Computed values

When Sc2C(11-20) [P-3m1] (11.5 Å film) is calculated with DFT-r2SCAN, the electron work function is 3.03 eV.